Q: What does DFT-HSE06 give for Si dangling bond back-bonded to two Si and one O near the HfSiO<sub>4</sub>/Si(001) interface (0.7 Å into the Si from interface 1, the upper (001) face of Si against HfSiO4, total charge -1, reaction: Si-H + H in a bond of the channel → bare Si + H2) (remark: one path at one site in one model; the bonds that change differ from those named; this method missed its lab check)?
A: The energy of the transition state relative to the neutral dangling bond alone, H2 in the gas and an electron at the conduction edge of Si is 0.50 eV and the energy of the final state relative to the neutral dangling bond alone, H2 in the gas and an electron at the conduction edge of Si is 0.30 eV.